Computed values

| crystal | space group | case | functional | result |
|---|---|---|---|---|
| Ga2PSb | P-4m2 | +3% biaxial strain in the (001) plane | DFT (r2SCAN) | lowest q = 0 optical phonon frequency ν_opt (minus sign if imaginary) 80.89 1/cm |
| SnZnAg6 | Pmm2, No. 25 | at 2.5 gigapascals | DFT (r2SCAN) | lattice constant a 4.688 angstrom; unit cell dimension b 5.866 angstrom; lattice parameter c 5.019 angstrom; density 10.00 g/cc; ⟨d_NN⟩ 2.852 angstrom; shortest Ag–neighbor distance in the first coordination shell 2.828 angstrom |
| SnSc2Te4 | - | sheet | DFT (PBE) | calculated band gap 0.64 eV |
| Ta2Mn2Mg2O9 | P-3c1, No. 165 | - | DFT (r2SCAN) | maximum atom-resolved spin moment 4.520 μ_B |
| ScGaAl2N4 | Cm | at 7.5 GPa | DFT (PBE) | d_max from Al to its first coordination shell 1.949 angstrom; ΔV/V_0 -4.024 % |
| VHI | P63/mmc, No. 194 | at 4 gigapascals | DFT (LDA) | magnetic moment 1.00 μB per atom |
| AlScYN3 | P3m1, No. 156 | - | r2SCAN+D3(BJ) | calculated lowest direct bandgap 1.901 eV |
| Nb8CN7 | C2/m | +1% uniaxial strain along [100] | DFT (r2SCAN) | mean density of states in a window of roughly ±0.4 eV centred on E_F 0.267 states/eV per atom; E_strain 1.564 meV atom⁻¹; axial stress under uniaxial loading (tensile positive) 4.815 GPa |